DFT results

BaY2O4 in Fd-3m, +2.25% biaxial strain in the (110) plane by r2SCAN meta-GGA (remark: without LO-TO splitting) → highest-frequency Γ mode without LO–TO splitting 550 cm⁻¹
Mg5ZnS2Se2Te2 in P1 by HSE06 hybrid DFT (remark: without LO-TO splitting) → highest-frequency Γ mode without LO–TO splitting 335 cm⁻¹